1. Cd3SiTe [#47]: WC (remark: doubtful) average DOS within approximately ±0.2 eV of the Fermi level 0.290 states/eV per atom
2. Ni3PdGe2Si2 [#6], -1% biaxial strain in the (001) plane: GGA-PBEsol average DOS within approximately ±0.2 eV of the Fermi level 0.288 states/eV per atom, E_strained − E_unstrained 2.445 meV/atom, mean in-plane stress (negative in compression) -2.789 GPa
3. Ti2SiTe6 [#12], +2% biaxial strain in the (001) plane: r2SCAN+rVV10 average DOS within approximately ±0.2 eV of the Fermi level 0.386 states/eV per atom
4. IrCo2Ni [Pmm2]: GGA-PBE average DOS within approximately ±0.2 eV of the Fermi level 1.062 states/eV per atom, avg. Fermi velocity v_F 2.607 10⁵ m/s, DOS spin polarization near E_F -29.26 %, max. atomic spin moment m_s 1.889 μ_B